Simulation summary

1. ZrGe2O6 (space group P-31m, trigonal), temperature: 300, mass of: Ge, mass: 118.7: Boltzmann equation in r2SCAN, with Ge's mass set to 118.7 wave-like tunneling fraction of the lattice thermal conductivity at 300 K from the Boltzmann transport equation in r2SCAN with the mass of one element altered 2.00 %, four-phonon contribution to the total scattering rate of heat-carrying phonons at 300 K with one element's mass modified (BTE, r2SCAN) 2.0 %, phonon mean free path at 50% cumulative lattice thermal conductivity at 300 K (BTE, r2SCAN, one element's mass changed) 51.4 nm, lattice thermal conductivity along the a axis at 300 K from the Boltzmann transport equation in r2SCAN with the atomic mass of one element changed 17.04 W m⁻¹ K⁻¹, b-axis lattice thermal conductivity at 300 K (BTE, r2SCAN) with the atomic mass of one element changed 17.04 W m⁻¹ K⁻¹, κ_ph ∥ c (300 K, phonon BTE, DFT-r2SCAN, modified mass for one element) 15.01 W m⁻¹ K⁻¹
2. BeSnN2 (space group I-42d, tetragonal), temperature: 300, mass of: Be, mass: 65.4: Boltzmann equation in r2SCAN+rVV10, with Be's mass set to 65.4 wave-like tunneling fraction of the lattice thermal conductivity at 300 K from the Boltzmann transport equation in r2SCAN with the mass of one element altered 0.81 %, four-phonon contribution to the total scattering rate of heat-carrying phonons at 300 K with one element's mass modified (BTE, r2SCAN) 3.6 %, phonon mean free path at 50% cumulative lattice thermal conductivity at 300 K (BTE, r2SCAN, one element's mass changed) 83.2 nm, lattice thermal conductivity along the a axis at 300 K from the Boltzmann transport equation in r2SCAN with the atomic mass of one element changed 26.24 W m⁻¹ K⁻¹, b-axis lattice thermal conductivity at 300 K (BTE, r2SCAN) with the atomic mass of one element changed 26.24 W m⁻¹ K⁻¹, κ_ph ∥ c (300 K, phonon BTE, DFT-r2SCAN, modified mass for one element) 24.35 W m⁻¹ K⁻¹
3. HfGeO4 (space group Cmmm, orthorhombic), temperature: 300, mass of: Ge, mass: 118.7: Boltzmann equation in r2SCAN, with Ge's mass set to 118.7 wave-like tunneling fraction of the lattice thermal conductivity at 300 K from the Boltzmann transport equation in r2SCAN with the mass of one element altered 1.34 %, four-phonon contribution to the total scattering rate of heat-carrying phonons at 300 K with one element's mass modified (BTE, r2SCAN) 4.5 %, phonon mean free path at 50% cumulative lattice thermal conductivity at 300 K (BTE, r2SCAN, one element's mass changed) 44.6 nm, lattice thermal conductivity along the a axis at 300 K from the Boltzmann transport equation in r2SCAN with the atomic mass of one element changed 15.55 W m⁻¹ K⁻¹, b-axis lattice thermal conductivity at 300 K (BTE, r2SCAN) with the atomic mass of one element changed 20.24 W m⁻¹ K⁻¹, κ_ph ∥ c (300 K, phonon BTE, DFT-r2SCAN, modified mass for one element) 23.01 W m⁻¹ K⁻¹
4. GaAlP2 (space group I-42d), temperature: 300, grain: 20, mass of: Al, mass: 69.7: Boltzmann equation in r2SCAN, with Al's mass set to 69.7 wave-like tunneling fraction of the lattice thermal conductivity at 300 K from the Boltzmann transport equation in r2SCAN with the mass of one element altered 0.55 %, four-phonon contribution to the total scattering rate of heat-carrying phonons at 300 K with one element's mass modified (BTE, r2SCAN) 17.1 %, phonon mean free path at 50% cumulative lattice thermal conductivity at 300 K (BTE, r2SCAN, one element's mass changed) 897.5 nm, lattice thermal conductivity along the a axis at 300 K from the Boltzmann transport equation in r2SCAN with the atomic mass of one element changed 105.76 W m⁻¹ K⁻¹, b-axis lattice thermal conductivity at 300 K (BTE, r2SCAN) with the atomic mass of one element changed 105.76 W m⁻¹ K⁻¹, κ_ph ∥ c (300 K, phonon BTE, DFT-r2SCAN, modified mass for one element) 100.38 W m⁻¹ K⁻¹
5. BePo (space group P6_3mc, hexagonal), temperature: 300, mass of: Po, mass: 127.6: Boltzmann equation in r2SCAN, with Po's mass set to 127.6 wave-like tunneling fraction of the lattice thermal conductivity at 300 K from the Boltzmann transport equation in r2SCAN with the mass of one element altered 0.03 %, four-phonon contribution to the total scattering rate of heat-carrying phonons at 300 K with one element's mass modified (BTE, r2SCAN) 28.7 %, phonon mean free path at 50% cumulative lattice thermal conductivity at 300 K (BTE, r2SCAN, one element's mass changed) 237.7 nm, lattice thermal conductivity along the a axis at 300 K from the Boltzmann transport equation in r2SCAN with the atomic mass of one element changed 73.58 W m⁻¹ K⁻¹, b-axis lattice thermal conductivity at 300 K (BTE, r2SCAN) with the atomic mass of one element changed 73.58 W m⁻¹ K⁻¹, κ_ph ∥ c (300 K, phonon BTE, DFT-r2SCAN, modified mass for one element) 73.20 W m⁻¹ K⁻¹
6. CuAgP4 (space group P2_1, monoclinic), temperature: 300, mass of: Ag, mass: 63.5: Boltzmann equation in r2SCAN, with Ag's mass set to 63.5 wave-like tunneling fraction of the lattice thermal conductivity at 300 K from the Boltzmann transport equation in r2SCAN with the mass of one element altered 19.00 %, four-phonon contribution to the total scattering rate of heat-carrying phonons at 300 K with one element's mass modified (BTE, r2SCAN) 26.0 %, phonon mean free path at 50% cumulative lattice thermal conductivity at 300 K (BTE, r2SCAN, one element's mass changed) 6.3 nm, lattice thermal conductivity along the a axis at 300 K from the Boltzmann transport equation in r2SCAN with the atomic mass of one element changed 0.73 W m⁻¹ K⁻¹, b-axis lattice thermal conductivity at 300 K (BTE, r2SCAN) with the atomic mass of one element changed 0.94 W m⁻¹ K⁻¹, κ_ph ∥ c (300 K, phonon BTE, DFT-r2SCAN, modified mass for one element) 1.22 W m⁻¹ K⁻¹
7. RbSrAsO3 (space group P2_13, cubic), temperature: 300, mass of: Rb, mass: 132.9: Boltzmann equation in r2SCAN, with Rb's mass set to 132.9 wave-like tunneling fraction of the lattice thermal conductivity at 300 K from the Boltzmann transport equation in r2SCAN with the mass of one element altered 28.61 %, four-phonon contribution to the total scattering rate of heat-carrying phonons at 300 K with one element's mass modified (BTE, r2SCAN) 17.0 %, phonon mean free path at 50% cumulative lattice thermal conductivity at 300 K (BTE, r2SCAN, one element's mass changed) 20.5 nm, lattice thermal conductivity along the a axis at 300 K from the Boltzmann transport equation in r2SCAN with the atomic mass of one element changed 0.69 W m⁻¹ K⁻¹, b-axis lattice thermal conductivity at 300 K (BTE, r2SCAN) with the atomic mass of one element changed 0.69 W m⁻¹ K⁻¹, κ_ph ∥ c (300 K, phonon BTE, DFT-r2SCAN, modified mass for one element) 0.69 W m⁻¹ K⁻¹
8. AgCuMgGeTe4 (space group I-4), temperature: 300, mass of: Cu, mass: 107.9: Boltzmann equation in r2SCAN, with Cu's mass set to 107.9 wave-like tunneling fraction of the lattice thermal conductivity at 300 K from the Boltzmann transport equation in r2SCAN with the mass of one element altered 3.04 %, four-phonon contribution to the total scattering rate of heat-carrying phonons at 300 K with one element's mass modified (BTE, r2SCAN) 17.5 %, phonon mean free path at 50% cumulative lattice thermal conductivity at 300 K (BTE, r2SCAN, one element's mass changed) 96.9 nm, lattice thermal conductivity along the a axis at 300 K from the Boltzmann transport equation in r2SCAN with the atomic mass of one element changed 2.16 W m⁻¹ K⁻¹, b-axis lattice thermal conductivity at 300 K (BTE, r2SCAN) with the atomic mass of one element changed 2.16 W m⁻¹ K⁻¹, κ_ph ∥ c (300 K, phonon BTE, DFT-r2SCAN, modified mass for one element) 2.09 W m⁻¹ K⁻¹
9. Ba2AuP (space group Fm-3m, cubic), temperature: 300, mass of: Ba, mass: 226.0: Boltzmann equation in r2SCAN+rVV10, with Ba's mass set to 226 wave-like tunneling fraction of the lattice thermal conductivity at 300 K from the Boltzmann transport equation in r2SCAN with the mass of one element altered 6.69 %, four-phonon contribution to the total scattering rate of heat-carrying phonons at 300 K with one element's mass modified (BTE, r2SCAN) 24.0 %, phonon mean free path at 50% cumulative lattice thermal conductivity at 300 K (BTE, r2SCAN, one element's mass changed) 7.9 nm, lattice thermal conductivity along the a axis at 300 K from the Boltzmann transport equation in r2SCAN with the atomic mass of one element changed 1.20 W m⁻¹ K⁻¹, b-axis lattice thermal conductivity at 300 K (BTE, r2SCAN) with the atomic mass of one element changed 1.20 W m⁻¹ K⁻¹, κ_ph ∥ c (300 K, phonon BTE, DFT-r2SCAN, modified mass for one element) 1.20 W m⁻¹ K⁻¹
10. wurtzite AlN, temperature: 300, grain: 20, mass of: Al, mass: 63.2: Boltzmann equation in r2SCAN+rVV10, with Al's mass set to 63.2 wave-like tunneling fraction of the lattice thermal conductivity at 300 K from the Boltzmann transport equation in r2SCAN with the mass of one element altered 0.03 %, four-phonon contribution to the total scattering rate of heat-carrying phonons at 300 K with one element's mass modified (BTE, r2SCAN) 4.5 %, phonon mean free path at 50% cumulative lattice thermal conductivity at 300 K (BTE, r2SCAN, one element's mass changed) 389.4 nm, lattice thermal conductivity along the a axis at 300 K from the Boltzmann transport equation in r2SCAN with the atomic mass of one element changed 310.77 W m⁻¹ K⁻¹, b-axis lattice thermal conductivity at 300 K (BTE, r2SCAN) with the atomic mass of one element changed 310.77 W m⁻¹ K⁻¹, κ_ph ∥ c (300 K, phonon BTE, DFT-r2SCAN, modified mass for one element) 284.15 W m⁻¹ K⁻¹
11. AlBN2 (space group P-4m2, tetragonal), temperature: 300, grain: 20, mass of: B, mass: 27.0: Boltzmann equation in r2SCAN, with B's mass set to 27 wave-like tunneling fraction of the lattice thermal conductivity at 300 K from the Boltzmann transport equation in r2SCAN with the mass of one element altered 0.28 %, four-phonon contribution to the total scattering rate of heat-carrying phonons at 300 K with one element's mass modified (BTE, r2SCAN) 3.1 %, phonon mean free path at 50% cumulative lattice thermal conductivity at 300 K (BTE, r2SCAN, one element's mass changed) 62.1 nm, lattice thermal conductivity along the a axis at 300 K from the Boltzmann transport equation in r2SCAN with the atomic mass of one element changed 69.55 W m⁻¹ K⁻¹, b-axis lattice thermal conductivity at 300 K (BTE, r2SCAN) with the atomic mass of one element changed 69.55 W m⁻¹ K⁻¹, κ_ph ∥ c (300 K, phonon BTE, DFT-r2SCAN, modified mass for one element) 47.73 W m⁻¹ K⁻¹
12. Zn2Pt3O8 (space group C2/m, monoclinic), temperature: 300, mass of: Pt, mass: 118.7: Boltzmann equation in r2SCAN, with Pt's mass set to 118.7 wave-like tunneling fraction of the lattice thermal conductivity at 300 K from the Boltzmann transport equation in r2SCAN with the mass of one element altered 0.70 %, four-phonon contribution to the total scattering rate of heat-carrying phonons at 300 K with one element's mass modified (BTE, r2SCAN) 6.6 %, phonon mean free path at 50% cumulative lattice thermal conductivity at 300 K (BTE, r2SCAN, one element's mass changed) 190.3 nm, lattice thermal conductivity along the a axis at 300 K from the Boltzmann transport equation in r2SCAN with the atomic mass of one element changed 13.83 W m⁻¹ K⁻¹, b-axis lattice thermal conductivity at 300 K (BTE, r2SCAN) with the atomic mass of one element changed 39.22 W m⁻¹ K⁻¹, κ_ph ∥ c (300 K, phonon BTE, DFT-r2SCAN, modified mass for one element) 36.62 W m⁻¹ K⁻¹
13. Be2Si2C3 (space group I-4m2, tetragonal), temperature: 300, grain: 20, mass of: Be, mass: 14.0: Boltzmann equation in r2SCAN+rVV10, with Be's mass set to 14 wave-like tunneling fraction of the lattice thermal conductivity at 300 K from the Boltzmann transport equation in r2SCAN with the mass of one element altered 0.45 %, four-phonon contribution to the total scattering rate of heat-carrying phonons at 300 K with one element's mass modified (BTE, r2SCAN) 2.0 %, phonon mean free path at 50% cumulative lattice thermal conductivity at 300 K (BTE, r2SCAN, one element's mass changed) 114.6 nm, lattice thermal conductivity along the a axis at 300 K from the Boltzmann transport equation in r2SCAN with the atomic mass of one element changed 70.99 W m⁻¹ K⁻¹, b-axis lattice thermal conductivity at 300 K (BTE, r2SCAN) with the atomic mass of one element changed 70.99 W m⁻¹ K⁻¹, κ_ph ∥ c (300 K, phonon BTE, DFT-r2SCAN, modified mass for one element) 50.41 W m⁻¹ K⁻¹
14. K3Ga3Sn12Ge8 (space group Pm-3n, cubic), temperature: 300, mass of: K, mass: 30.0: Boltzmann equation in r2SCAN, with K's mass set to 30 wave-like tunneling fraction of the lattice thermal conductivity at 300 K from the Boltzmann transport equation in r2SCAN with the mass of one element altered 15.81 %, four-phonon contribution to the total scattering rate of heat-carrying phonons at 300 K with one element's mass modified (BTE, r2SCAN) 16.2 %, phonon mean free path at 50% cumulative lattice thermal conductivity at 300 K (BTE, r2SCAN, one element's mass changed) 72.7 nm, lattice thermal conductivity along the a axis at 300 K from the Boltzmann transport equation in r2SCAN with the atomic mass of one element changed 1.37 W m⁻¹ K⁻¹, b-axis lattice thermal conductivity at 300 K (BTE, r2SCAN) with the atomic mass of one element changed 1.37 W m⁻¹ K⁻¹, κ_ph ∥ c (300 K, phonon BTE, DFT-r2SCAN, modified mass for one element) 1.37 W m⁻¹ K⁻¹
15. AcCdPO (space group P4/nmm, tetragonal), temperature: 300, mass of: Ac, mass: 138.9: Boltzmann equation in r2SCAN, with Ac's mass set to 138.9 wave-like tunneling fraction of the lattice thermal conductivity at 300 K from the Boltzmann transport equation in r2SCAN with the mass of one element altered 1.47 %, four-phonon contribution to the total scattering rate of heat-carrying phonons at 300 K with one element's mass modified (BTE, r2SCAN) 10.3 %, phonon mean free path at 50% cumulative lattice thermal conductivity at 300 K (BTE, r2SCAN, one element's mass changed) 26.3 nm, lattice thermal conductivity along the a axis at 300 K from the Boltzmann transport equation in r2SCAN with the atomic mass of one element changed 8.43 W m⁻¹ K⁻¹, b-axis lattice thermal conductivity at 300 K (BTE, r2SCAN) with the atomic mass of one element changed 8.43 W m⁻¹ K⁻¹, κ_ph ∥ c (300 K, phonon BTE, DFT-r2SCAN, modified mass for one element) 3.36 W m⁻¹ K⁻¹
16. Mg2HgCdS4 (space group I-42m), temperature: 300, mass of: Cd, mass: 173.0: Boltzmann equation in r2SCAN, with Cd's mass set to 173 wave-like tunneling fraction of the lattice thermal conductivity at 300 K from the Boltzmann transport equation in r2SCAN with the mass of one element altered 3.09 %, four-phonon contribution to the total scattering rate of heat-carrying phonons at 300 K with one element's mass modified (BTE, r2SCAN) 22.1 %, phonon mean free path at 50% cumulative lattice thermal conductivity at 300 K (BTE, r2SCAN, one element's mass changed) 17.2 nm, lattice thermal conductivity along the a axis at 300 K from the Boltzmann transport equation in r2SCAN with the atomic mass of one element changed 4.82 W m⁻¹ K⁻¹, b-axis lattice thermal conductivity at 300 K (BTE, r2SCAN) with the atomic mass of one element changed 4.82 W m⁻¹ K⁻¹, κ_ph ∥ c (300 K, phonon BTE, DFT-r2SCAN, modified mass for one element) 2.11 W m⁻¹ K⁻¹